When Sc4PtGa12 (Im-3m, No. 229) is calculated with r²SCAN (remark: metallic, and in good metals electrons carry most of the heat), the bulk over shear modulus is 1.75, the longitudinal sound speed is 4.97 km/s, the transverse sound speed is 2.83 km/s, the mean sound speed is 3.15 km/s, the Debye temperature is 364 K and the minimum lattice thermal conductivity is 0.89 W/(m K). When ordered ZrTe0.5Se1.5 (C2/m, No. 12) is calculated with HSE, the calculated band gap is 0.37 eV. When V4InGeC2 (P-6m2, No. 187) is calculated with r²SCAN, the interband ε2 (0.5 eV) is 68, the interband ε2 (0.75 eV) is 48, the interband ε2 (1 eV) is 35, the interband ε2 (1.25 eV) is 21, the interband ε2 (1.5 eV) is 19 and the interband ε2 (2 eV) is 23. When Ba3(BH4)3(BO3) (Cmc2_1, No. 36) is calculated with HSE, the calculated least direct gap is 5.41 eV and the calculated band gap with spin-orbit coupling is 5.41 eV.